First-principles data

| Crystal | System | Theory | Remark | Result |
|---|---|---|---|---|
| α-cristobalite SiO2(101) surface with 4.9 single silanol groups/nm² | reaction O-SiH2I* + O → O-SiHI* + OH (hydrogen abstraction by a radical; following O-H* + SiH2I2 → O-SiH2I* + HI; the grafted Si is bonded to one O of the surface), 1.63 nm² supercell | r2SCAN+rVV10 | - | highest occupied level of the slab relative to the vacuum level before the reaction -7.12 eV; E_LUMO of the slab vs. vacuum (before the step) -1.46 eV; E_HOMO (slab, vs. vacuum, after reaction, any gas product removed) -5.74 eV; lowest unoccupied orbital energy of the slab on the vacuum scale after the step, once any gaseous product has left -3.42 eV |
| β-Si3N4(0001) slab with 6.0 NH2 and 6.0 NH surface sites per nm² | reaction N-H* + N-Al(NH2)2* → (N)2Al(NH2)* + NH3 (condensation; following N-H* + AlMe3 → N-AlMe2* + CH4 and then N-AlMe2* + NH3 → N-AlMe(NH2)* + CH4 and then N-AlMe(NH2)* + NH3 → N-Al(NH2)2* + CH4; the grafted Al is bonded to one N and two NH2 of the surface), 1.50 nm² supercell | r2SCAN+rVV10 | - | highest occupied level of the slab relative to the vacuum level before the reaction -4.43 eV; E_LUMO of the slab vs. vacuum (before the step) -0.80 eV; change in the supercell dipole moment along the outward surface normal from the pre-reaction surface to the TS 0.31 e Å |
| dimerized Ge(100)-(2×1) with one terminal Ge-H bond per dimer atom | etch step (*Ge)2(*GeH)GeBr + HF(g) → (*Ge)2GeBrF + *GeH2 (HF breaking the Ge-Ge dimer bond), 1.28 nm² surface cell | r2SCAN+rVV10 | its k-points omit Γ, so the gap may be too wide | highest occupied level of the slab relative to the vacuum level before reaction -5.21 eV; energy of the lowest unoccupied state of the initial slab, referenced to vacuum -3.82 eV |
| Si(100)-(2×1) fully terminated by H–Si–Si–OH dimers, all oriented the same way along the row | reaction O-H* + O-InMe2* → (O)2InMe* + CH4 (later ligand exchange; following O-H* + InMe3 → O-InMe2* + CH4; the grafted In is bonded to one O and one OH of the surface), 1.18 nm² supercell | r2SCAN+rVV10 | its k-points omit Γ, so the gap may be too wide | highest occupied level of the slab relative to the vacuum level before the reaction -4.66 eV; E_LUMO of the slab vs. vacuum (before the step) -3.16 eV; E_HOMO (slab, vs. vacuum, after reaction, any gas product removed) -4.46 eV |
| (2×1)-reconstructed Si0.5Ge0.5(100) surface with each dimer atom terminated by one fluorine atom | etch step (*Ge)(*Si)GeF2 + HF(g) → (*Ge)GeF3 + *SiH (HF breaking the Ge-Si back bond; once the site has reacted with 1 F2), at the Ge initially bonded to F at 1.72 and 1.78 Å, Si at 2.40 Å and Ge at 2.43 Å, breaking its 2.40 Å bond, 1.22 nm² cell | r2SCAN+rVV10 | its k-points omit Γ, so the gap may be too wide; one random arrangement of the alloy | highest occupied level of the slab relative to the vacuum level before reaction -7.05 eV; energy of the lowest unoccupied state of the initial slab, referenced to vacuum -5.56 eV |